Computed values

Within r2SCAN, SrRh4As2 (P42/mnm) is found to have a first-neighbor distance r(Rh–As) of 2.50 Å and a first-neighbor distance r(Sr–As) of 3.00 Å.